formula; space group; system; theory; remark; result
short-circuited CoAl/PbZr0.5Ti0.5O3/CoAl (001) heterostructure with Co-terminated CoAl and with PbZr0.5Ti0.5O3 in the tetragonal P4mm phase; -; 17 cation planes thick, ending in PbO, ordered alloy, CsCl-type CoAl strained to fit the film, abrupt single-domain model; RPBE on r2SCAN+rVV10 geometries; "not checked against measurements; sensitive to spin"; internal electric field along the film normal (positive along the polarization) -2.3 MV/cm
MgO; Fm-3m; Rh on Mg's site, charge +2, spin 1/2, about D4h symmetry, nucleus: O with 6 Mg at 2.05 to 2.13 Å, 4.68 Å from the atom with the most spin, mean of 8 alike; PBEsol on HSE06 geometries; -; "a_iso(¹⁷O) -0.22 MHz; uniaxial hyperfine constant b of the oxygen-17 nucleus (A∥ = a + 2b) -0.62 MHz; ¹⁷O quadrupole coupling constant -0.33 MHz; Voronoi spin population of the atom 0.003 electrons"
Al single adatom on one-layer MoS2, 3% biaxial stretch; -; -; transition-state theory on r2SCAN+rVV10; "this method missed its lab check on barriers; may depend on the cell and k-mesh"; "hopping rate per path in the easiest direction at 25 °C 7e+07 s⁻¹; hopping rate per path in the easiest direction at 100 °C 6.4e+08 s⁻¹; hopping rate per path in the easiest direction at 250 °C 8e+09 s⁻¹; hopping rate per path in the easiest direction at 400 °C 3.2e+10 s⁻¹"
HfO2 (polar orthorhombic, No. 29) doped with Ba and W on 3.12% and 3.12% of the cation sites respectively; -; zero pressure, one Hf30BaWO64 SQS; HSE; not checked against measurements; one third of the trace of the optical dielectric tensor 4.46
orthorhombic perovskite lead(II) zirconate; Pbam, orthorhombic; Hf substituting for Pb, Wyckoff site 4g, coordinated by 4 O atoms, average bond length 2.50 Å; r2SCAN with HSE06 band edges; "spin-orbit coupling matters here, and is left out; less sure for a partly filled d or f shell; the host's gap is unsure"; "(+2/0) defect level above the top of the valence band 3.24 eV; (+2/0) defect level below the bottom of the conduction band 0.62 eV"
a shorted capacitor of tetragonal (P4mm) PbTiO3 (001) on SrO-ended SrRuO3(001) and under Au(001); -; 17 cation planes thick, ending in TiO2, cubic perovskite SrRuO3 and fcc Au strained to fit the film, abrupt single-domain model; r2SCAN+rVV10; not checked against measurements; "lower principal strain of the bottom electrode to fit the film (positive if tensile) -1.0 %; higher principal strain of the bottom electrode to fit the film (positive if tensile) -1.0 %; lower principal strain of the top electrode to fit the film (positive if tensile) -5.7 %; higher principal strain of the top electrode to fit the film (positive if tensile) -5.7 %"
adsorbate-free Pt(111); -; "In atom (in C2H6In; bonded to 2 C, and to 3 Pt of the surface) of the adsorbed product of the step InMe3 → InMe2* + Me*, surface concentration Γ = 0.94 nm⁻²"; r2SCAN+rVV10; "the program warned about the relaxation's electronic state; the product may have lower forms"; "d_In-C 2.18 Å; shortest adsorbate–surface In–Pt distance 2.77 Å; max. In-Pt bond length (adsorbate-substrate) 2.84 Å; Δz above the uppermost heavy atom of the adsorbate-free surface 2.3 Å"
monoclinic zirconium(IV) oxide; -; La substituting for Zr adjacent to N substituting for O, charge -1, spin 1/2, on the O site with 4 Zr at a mean 2.21 Å, about C1 symmetry, nucleus: Zr with 6 O at 2.06 to 2.26 Å and 1 N at 2.28 Å, 2.28 Å from the atom with the most spin; DD-PBE0 on HSE06 geometries; this charge is never the stable one; "⁹¹Zr nuclear quadrupole coupling constant (NQCC) -17.7 MHz; Voronoi spin population of the atom -0.005 electrons"
amorphous Ga-Zn oxide (Ga:Zn = 1:2); -; "O atom (neighbours Ga at 1.80 Å (which has 4 O), Zn at 1.90 Å (4 O), Zn at 1.98 Å (4 O); 3.23 Å from the defect) at an O vacancy holding one H (charge +1; as H on metal; the missing O was bonded to 2 Ga and 1 Zn; nearest metals Ga at 2.1 Å, Zn at 2.3 Å, Ga at 2.4 Å, Ga at 3.0 Å and Zn at 3.2 Å)"; r²SCAN; "not checked against measurements; a learned potential made the glass; includes a lasting rearrangement of the glass; without the cell's charged background, about 0.2 eV higher per unit of positive charge; with the core hole its sign may differ"; "initial-state contribution to the O 1s binding energy shift from the average over O atoms in the defect-free film -0.68 eV; initial-state chemical shift of the O 1s XPS binding energy from the same atom's defect-free value -1.34 eV"
β-Si3N4(0001) with 6.0 OH and 6.0 NH per nm², after adsorbing 2.7 HCl per nm²; -; removal of one surface atom as SiCl4(g), 1.50 nm² cell; RPBE//r2SCAN+rVV10; "not checked against measurements; a rebuilt layer, which a real surface needn't reach; an upper bound; the starting surface has a lower form"; energy cost of removal at the easiest site found, with any ligands abstracted from the surface 3.22 eV
InGaZnO4 (amorphous, low density, 5.24 g/cm³); -; "O atom (bonded to 2 Ga and 1 Zn; 3.45 Å from the defect) at interstitial H (charge +1; as a hydroxyl; nearest metals Zn at 2.5 Å, In at 2.7 Å, Zn at 3.0 Å, Zn at 3.1 Å and Ga at 3.4 Å)"; HSE06 on r2SCAN geometries; "such values missed their lab check; a learned potential made the glass; includes a lasting rearrangement of the glass; the sign means little, as η is near 1"; C_Q(¹⁷O) -5.30 MHz
surface reaction SiH2Cl2* → SiHCl2* + H* on nickel-terminated δ-Ni2Si(100) (axes b < a < c) precovered with 5.7 chlorine atoms/nm²; -; 1.05 nm² surface supercell; harmonic transition-state theory on RPBE//rev-vdW-DF2; -; log10 γ (reaction probability per gas-phase collision with the surface, no blocking by the layer, 300 °C) -6.2
perovskite CaTiO3:Ba,Hf (2 Ba_Ca + 2 Hf_Ti per 8 f.u.); -; monoclinic Cc, single special quasirandom structure at zero stress, pseudocubic axes a ≤ b ≤ c; PBEsol on r2SCAN+rVV10 geometries; not checked against measurements; "average Born effective charge of Ba along the a axis 2.73 e; average Born effective charge of Ba along the b axis 2.73 e; mean Born effective charge Z*cc of Ba 2.77 e; average Born effective charge of Ca along the a axis 2.51 e; average Born effective charge of Ca along the b axis 2.51 e; mean Born effective charge Z*cc of Ca 2.55 e"
amorphous In-Ga-Zn-O (In:Ga:Zn = 1:4:1); -; "O atom (bonded to 1 In, 2 Ga and 1 Zn; to 2 Ga and 1 Zn without the defect; 3.25 Å from the defect) at interstitial H (charge +1; as a hydroxyl; nearest metals Ga at 2.4 Å, Zn at 2.5 Å, Ga at 3.1 Å, Ga at 3.2 Å and Ga at 3.3 Å)"; r²SCAN; "such values missed their lab check; a learned potential made the glass; includes a lasting rearrangement of the glass; the sign means little, as η is near 1"; "C_Q(¹⁷O) -4.23 MHz; asymmetry parameter of the nuclear quadrupole interaction 0.95"
amorphous In-Zn oxide (In:Zn = 1:5); -; "Zn atom (bonded to 4 O; 2.44 Å from the defect) at interstitial H (charge +1; as a hydroxyl; nearest metals Zn at 2.3 Å, Zn at 2.4 Å, Zn at 2.8 Å, Zn at 2.8 Å and Zn at 2.8 Å)"; HSE06 on r2SCAN geometries; "such values missed their lab check; a learned potential made the glass"; ⁶⁷Zn C_Q -26.7 MHz
Br/Pd(111) with 15.3 Br atoms nm⁻² adsorbed on the originally clean surface; -; surface unit cell of 0.79 nm²; r2SCAN+rVV10; "a rebuilt layer, which a real surface needn't reach; from a provisional projection; its electronic state is in doubt; r2SCAN+rVV10's magnetism here may be an artefact"; "mean Pd–Pd back-bond ICOHP before modification (intact bonds, lifted surface Pd bonded to 4 added Br) -0.96 eV; ICOHP_avg of the unbroken back bonds to Pd following modification (raised surface Pd bearing 4 added Br) -0.14 eV"
free-standing (100) slab of polar orthorhombic (Pca21) HfO2 with 6 cation layers; -; polarization along c, 1×2 in-plane cell, no adsorbates, 1 Ce-for-Hf substitutions per 51 Å² cell, dopants one cation layer below the surface; r2SCAN+rVV10; "not checked against measurements; the k-mesh can miss a band edge"; "vacuum level on the side nearer the dopants minus the valence band edge energy 7.56 eV; far-side ionization potential (IP) 7.67 eV; depth of the conduction band minimum below the vacuum level of the face near the dopants 5.63 eV; χ (surface far from the dopants) 5.75 eV; computed bandgap energy (counting any surface states) 1.92 eV"
the gas-phase reaction Mn(SiH3)(CO)5 → Mn(SiH3)(CO)4 + CO; -; -; a collision-limit estimate on ωB97M-V//PBE0-D3(BJ); not checked against measurements; "common logarithm of an upper bound on the high-pressure-limit rate constant in s⁻¹ at 200 °C -0.4; common logarithm of an upper bound on the high-pressure-limit rate constant in s⁻¹ at 300 °C 2.9; common logarithm of an upper bound on the high-pressure-limit rate constant in s⁻¹ at 400 °C 5.2"
TaN; P-6m2; free-standing 1.3 nm thick (0001) film, 9 atomic layers, both faces Ta-terminated, with 6.7 F atoms/nm² adsorbed in an ordered layer on the top face, 300 K, current along [11-20]; PBEsol on rescaled r2SCAN geometries; "not checked against measurements; a slightly lower magnetic state may exist; for the clean film: functionals differ widely on its moments"; ballistic conductance normalized to the clean-film value in the same crystallographic direction 0.616
heavily Se-doped 4H-SiC (P6_3mc) with 6.25% substitution on the Si sublattice (3.0×10²¹ cm⁻³); -; periodic array of neutral dopants, site beside 4 C (quasi-cubic), at the undoped r2SCAN lattice, lowest competing form, site symmetry 3m; r²SCAN; not checked against measurements; "energy relative to the preferred form with site symmetry m 0.15 eV; average Se nearest-neighbor distance 2.058 Å; shortest distance from Se to an atom in its first coordination shell 1.985 Å; largest distance from Se to a nearest neighbor 2.082 Å; displacement Δr of Se relative to the host lattice site 0.06 Å"
N adsorbed on free-standing monolayer 1T-SnSe2; -; -; rev-vdW-DF2; "the same atoms are lower as another defect; not checked against measurements"; E_form (neutral, from N2 gas) 2.57 eV
clean AlN(10-10); -; "surface Al atom (bonded to 3 N, and to Cl of the adsorbate; level with the adsorbate-free surface's top heavy atom; Al-N 1.78 to 1.90 Å, Al-adsorbate Cl 2.29 Å; one of 2 alike) beside intact adsorbed TaCl5, surface concentration Γ = 1.08 nm⁻²"; PBEsol ΔSCF on r2SCAN+rVV10 geometries; "its lab check passed, but had no case like this; partly dissociated, with a bond stretched by over 18%; its calibration, in a metal, may not carry over; at best metastable, as a reacted form is lower"; Al 2p3/2 core-level binding energy (CLBE, from the surface's pre-adsorption vacuum level, aligned to one measured peak) 77.81 eV
α-Al2O3(0001) slab with a fluorinated surface holding 15.3 F per nm²; -; ligand transfer F* + Al(C2H5)3 → C2H5* + AlF(C2H5)2, which hands C2H5 to a top Al atom (originally bonded to 3 O and 3 F), surface unit cell of 1.37 nm²; r2SCAN+rVV10; -; "change in zero-point energy from the adsorbed state to the transition state -0.02 eV; ZPE(TS) − ZPE(separated reactants) -0.02 eV; zero-point correction to the adsorption energy before reaction 0 eV"
isolated Al atom adsorbed on the basal plane of single-layer 1T-PtSe2; -; -; rev-vdW-DF2; the same calculation in r2SCAN+rVV10 missed its lab check on metal adatoms; Ead, free-atom reference (negative for exothermic adsorption) -2.038 eV
GaF3 + GeH3 → GaF2 + GeH3F (abstraction, gas phase); -; -; ωB97M-V//ωB97X-D3(BJ); this method missed its lab check on activation energies; doublet TS enthalpy relative to isolated reactants (T = 298 K) -14.7 kJ mol⁻¹
a shorted capacitor of wurtzite Al0.67Sc0.33N (0001) between Pt(111) electrodes; -; 8 cation planes thick, ordered alloy with zigzag chains of the rarer cation, fcc Pt strained to fit the film, single domain, with 1/3 F added for each outermost cation at its top interface, polarized away from the top interface, at the interface that the polarization points away from; r2SCAN+rVV10; "not checked against measurements; an interface reacted"; z(outermost N) − z(outermost cations) in the film (z pointing outward) 2.13 Å
amorphous In-Ga-Zn-O (In:Ga:Zn = 3:2:1); -; O atom (bonded to 2 In and 1 Ga at 1.83 to 2.20 Å), defect-free, melt-quenched sample 8; r2SCAN with semicore states; "such values missed their lab check; a learned potential made the glass"; C_Q(¹⁷O) 4.60 MHz
V_O plus 2 N replacing 2 neighboring O, near the a-HfO2/a-In2O3 heterointerface; -; 1.0 Å from interface 1 on the amorphous HfO2 side; HSE; "one site in one model; shallow levels aren't counted; involves a charge at which two N have bonded as N2 or its anion; the defect moves or rebonds away from this site; its depth differs with its charge"; charge state stable throughout the band gap of amorphous In2O3 6 e
amorphous HfO2 with a surface OH density of 6.7 nm⁻²; -; Nb atom (bonded to 5 Cl, and to O of the surface) of intact adsorbed NbCl5, surface concentration Γ = 0.84 nm⁻²; PBEsol ΔSCF on r2SCAN+rVV10 geometries; "not checked against measurements; one small patch, and a learned potential made the glass; a bond of the surface opens; less sure, as electrons probably drifted into a level that the hole pulls down; less sure for a transition metal in a compound"; Nb 3d5/2 BE shift from Nb with 5 bonded Cl neighbors in NbCl5 vapor -2.71 eV
bare Ta(110) substrate; -; ordered monolayer of the thiol C6H6S (R-SH → RS* + ½ H2, R = phenyl); optB88-vdW on rev-vdW-DF2 geometries; "not checked against measurements; a small difference, which magnifies errors; at one density or more, a ring has leant over, and binds through its carbons; at one density or more, a packing with broken molecules is lower, so the layer may not last"; reaction energy per additional molecule as coverage goes from 3.72 to 4.35 nm⁻² (negative if favourable) -2.1 eV
the reaction Rh(CH2CHCH2)(CO)2* → Rh(CH2CHCH)(CO)2* + H* on Rh(111) precovered with 9.9 H per nm²; -; 1.01 nm² cell; harmonic transition-state theory on rev-vdW-DF2; "this method missed its lab check on clean surfaces' barriers; the barrier may be too high, as the path starts above the reactants' lowest state; may be too fast, as any rise to the separated fragments isn't counted"; "base-10 logarithm of the forward reaction rate constant in s⁻¹ at 200 °C 1.0; base-10 logarithm of the forward reaction rate constant in s⁻¹ at 300 °C 2.8; base-10 logarithm of the forward reaction rate constant in s⁻¹ at 400 °C 4.1; log10 γ (reaction probability per gas-phase collision with the surface, no blocking by the layer, 300 °C) 0.0"
one silicon atom on defect-free free-standing single-layer hexagonal BN; -; -; RPBE-D3(0) on r2SCAN+rVV10 geometries; "r2SCAN+rVV10 missed the one such barrier measured; bonds of the sheet break open; the atom probably desorbs more easily than it passes; assumes that the spin changes freely; partly strain, at r2SCAN+rVV10's lattice constant"; Ea for sheet penetration from the landing site 4.94 eV